Simulation summary

Compound	Symmetry	Method	Result
CaNbRu2	No. 123	r2SCAN	imaginary part of the interband dielectric function at 3 eV 16; imaginary part of the interband dielectric function at 5 eV 11
BiZnF6	No. 148	r2SCAN	imaginary part of the interband dielectric function at 3 eV 1.1; imaginary part of the interband dielectric function at 5 eV 0.20
MgZrAu6	No. 12	r2SCAN	imaginary part of the interband dielectric function at 0.5 eV 52; imaginary part of the interband dielectric function at 0.75 eV 43; imaginary part of the interband dielectric function at 1 eV 42; imaginary part of the interband dielectric function at 1.25 eV 46; imaginary part of the interband dielectric function at 1.5 eV 32; imaginary part of the interband dielectric function at 2 eV 21
PdAg2Zn6	No. 189	r2SCAN	imaginary part of the interband dielectric function at 0.5 eV 81; imaginary part of the interband dielectric function at 0.75 eV 49; imaginary part of the interband dielectric function at 1 eV 22; imaginary part of the interband dielectric function at 1.25 eV 18; imaginary part of the interband dielectric function at 1.5 eV 14; imaginary part of the interband dielectric function at 2 eV 12
La6CoIr2Au	No. 146	r2SCAN	imaginary part of the interband dielectric function at 0.5 eV 61; imaginary part of the interband dielectric function at 0.75 eV 46; imaginary part of the interband dielectric function at 1 eV 37; imaginary part of the interband dielectric function at 1.25 eV 27; imaginary part of the interband dielectric function at 1.5 eV 22; imaginary part of the interband dielectric function at 2 eV 16
La3Zn2Ga9	No. 71	r2SCAN	imaginary part of the interband dielectric function at 3 eV 18; imaginary part of the interband dielectric function at 5 eV 6.9
Mg3Pt3Ga2	No. 193	r2SCAN	imaginary part of the interband dielectric function at 3 eV 7.1; imaginary part of the interband dielectric function at 5 eV 6.1
Ag2Zn5Al	Pbam	r2SCAN	imaginary part of the interband dielectric function at 3 eV 7.7; imaginary part of the interband dielectric function at 5 eV 2.4
RuPdZnSn	No. 47	r2SCAN	imaginary part of the interband dielectric function at 3 eV 13; imaginary part of the interband dielectric function at 5 eV 8.5
Nb6WSn	No. 200	r2SCAN	imaginary part of the interband dielectric function at 3 eV 17; imaginary part of the interband dielectric function at 5 eV 11
Zn9Ga2Al	No. 123	r2SCAN	imaginary part of the interband dielectric function at 0.5 eV 101; imaginary part of the interband dielectric function at 0.75 eV 53; imaginary part of the interband dielectric function at 1 eV 20; imaginary part of the interband dielectric function at 1.25 eV 10; imaginary part of the interband dielectric function at 1.5 eV 6.5; imaginary part of the interband dielectric function at 2 eV 10
Th2RhB10	No. 55	r2SCAN	imaginary part of the interband dielectric function at 0.5 eV 47; imaginary part of the interband dielectric function at 0.75 eV 26; imaginary part of the interband dielectric function at 1 eV 21; imaginary part of the interband dielectric function at 1.25 eV 20; imaginary part of the interband dielectric function at 1.5 eV 17; imaginary part of the interband dielectric function at 2 eV 11
Hf3NiAu2Zn3	No. 189	r2SCAN	imaginary part of the interband dielectric function at 0.5 eV 49; imaginary part of the interband dielectric function at 0.75 eV 41; imaginary part of the interband dielectric function at 1 eV 25; imaginary part of the interband dielectric function at 1.25 eV 21; imaginary part of the interband dielectric function at 1.5 eV 28; imaginary part of the interband dielectric function at 2 eV 26
Ta3Sb2S6	No. 193	r2SCAN	imaginary part of the interband dielectric function at 0.5 eV 4.8; imaginary part of the interband dielectric function at 0.75 eV 6.2; imaginary part of the interband dielectric function at 1 eV 6.8; imaginary part of the interband dielectric function at 1.25 eV 10; imaginary part of the interband dielectric function at 1.5 eV 9.9; imaginary part of the interband dielectric function at 2 eV 12
Sc3Ni2In4	No. 174	r2SCAN	imaginary part of the interband dielectric function at 3 eV 16; imaginary part of the interband dielectric function at 5 eV 9.6
YNi2P2	No. 139	r2SCAN	imaginary part of the interband dielectric function at 0.5 eV 15; imaginary part of the interband dielectric function at 0.75 eV 27; imaginary part of the interband dielectric function at 1 eV 33; imaginary part of the interband dielectric function at 1.25 eV 30; imaginary part of the interband dielectric function at 1.5 eV 18; imaginary part of the interband dielectric function at 2 eV 13